Computed values

formula  symmetry  case  theory  result  experimental value
A15 Ta3Au  -  -  DFT-r2SCAN  calculated density 17.37 g/cm^3; energy of cohesion 6.88 eV/atom; N(E_F) 1.47 per eV per atom  -
SrPd5Si3  Cmcm  -  DFT (LDA)  calculated density 7.83 g/cm^3; N(E_F) 0.37 per eV per atom  -
ScRe2O6  P4_2/mnm  -  DFT-r2SCAN  calculated density 8.33 g/cm^3; energy of cohesion 6.22 eV/atom; N(E_F) 0.234 per eV per atom  -
La2(CN2)3  C2/m  -  DFT-PBE  calculated density 3.01 g/cm^3; formation energy ΔE_cp relative to the most competing phases 20 meV/atom; energy of cohesion 6.54 eV/atom  -
LiCu3O3  P4/nmm  -  DFT-r2SCAN  calculated density 5.88 g/cm^3; formation energy ΔE_cp relative to the most competing phases 40 meV/atom; energy of cohesion 4.08 eV/atom; N(E_F) 0.17 per eV per atom  -
Na2ZnAs  Cmcm  -  DFT-PBE  calculated density 3.37 g/cm^3; formation energy ΔE_cp relative to the most competing phases 121 meV/atom; energy of cohesion 1.82 eV/atom; N(E_F) 0.39 per eV per atom  -
Ba2P2S6  P2_1/c  -  r2SCAN+rVV10  calculated density 3.44 g/cm^3; formation energy ΔE_cp relative to the most competing phases -65 meV/atom; energy of cohesion 4.40 eV/atom  -
Gd3PbC  Pm-3m  -  DFT-r2SCAN  calculated density 9.36 g/cm^3; formation energy ΔE_cp relative to the most competing phases -92 meV/atom; energy of cohesion 5.13 eV/atom; N(E_F) 0.32 per eV per atom  -
Ta4O7Cl5  Pmmm  -  DFT-r2SCAN  calculated density 3.51 g/cm^3; formation energy ΔE_cp relative to the most competing phases 45 meV/atom; energy of cohesion 6.12 eV/atom  -
NaMn2CuP2  I4mm  -  DFT-r2SCAN  calculated density 3.66 g/cm^3; formation energy ΔE_cp relative to the most competing phases 83 meV/atom; energy of cohesion 3.50 eV/atom  -
Ag2HgGeSe4  Pmn21  -  r2SCAN+rVV10  calculated density 6.42 g/cm^3; formation energy ΔE_cp relative to the most competing phases 15 meV/atom; energy of cohesion 2.97 eV/atom  -
Mn3Pb2  Ibam  -  DFT-r2SCAN  calculated density 8.95 g/cm^3; formation energy ΔE_cp relative to the most competing phases 226 meV/atom; energy of cohesion 2.84 eV/atom; N(E_F) 0.61 per eV per atom  -
full-Heusler Fe2TaAl  Fm-3m  -  DFT-PBE  calculated density 10.29 g/cm^3; formation energy ΔE_cp relative to the most competing phases -160 meV/atom; energy of cohesion 5.80 eV/atom  -
K3Co2H9  R3m  no spin  DFT-r2SCAN  calculated density 2.28 g/cm^3; energy of cohesion 2.59 eV/atom  -
elpasolite Cs2NaLaCl6  -  -  DFT-r2SCAN  calculated density 3.20 g/cm^3; formation energy ΔE_cp relative to the most competing phases 10 meV/atom; energy of cohesion 3.88 eV/atom  Cs2NaLaCl6 (elpasolite, Fm-3m): density = 3.26 g/cm³ (single crystal, Ce-doped)
Co2MoCl7  Cmcm  -  DFT-PBE  calculated density 2.81 g/cm^3; formation energy ΔE_cp relative to the most competing phases 21 meV/atom; energy of cohesion 3.37 eV/atom  -
B2SeS2  R32  -  r2SCAN+rVV10  calculated density 2.02 g/cm^3; energy of cohesion 4.64 eV/atom  -
Na2HfO3  C2/m  -  DFT-PBE  calculated density 5.94 g/cm^3; formation energy ΔE_cp relative to the most competing phases -125 meV/atom; energy of cohesion 5.58 eV/atom  -
SrSnSiO5  C2/c  -  DFT-r2SCAN  calculated density 5.05 g/cm^3; energy of cohesion 5.73 eV/atom  -
KY5Ag4O10  P63/mmc  -  DFT-r2SCAN  calculated density 5.44 g/cm^3; formation energy ΔE_cp relative to the most competing phases 3 meV/atom; energy of cohesion 5.65 eV/atom  -
MnGeO4  Cmmm  -  r2SCAN+U  calculated density 5.70 g/cm^3; formation energy ΔE_cp relative to the most competing phases 0 meV/atom  -
BaHfTe3  P6_3mc  -  HSEsol  calculated density 6.80 g/cm^3; formation energy ΔE_cp relative to the most competing phases 84 meV/atom  -
Ga2HfS4  P-3m1  -  r2SCAN+rVV10  calculated density 4.82 g/cm^3; formation energy ΔE_cp relative to the most competing phases 1 meV/atom; energy of cohesion 4.79 eV/atom  -
Th2Ni17-type Y2Ni17  -  -  DFT-r2SCAN  calculated density 8.39 g/cm^3; formation energy ΔE_cp relative to the most competing phases 12 meV/atom; energy of cohesion 4.77 eV/atom; N(E_F) 0.98 per eV per atom  density = 8.126 g/cm³ (from lattice constants)